Crystal  System  Functional  Remark  min. E_seg, E(most stable segregation site) − E(most stable site in bulk W) [eV]
Ag-decorated Σ3 (112)[1-10] coherent twin boundary of bcc W  solute coverage of 1.36 nm⁻²  GGA-PBEsol  the same calculation in r2SCAN missed its lab check  -0.48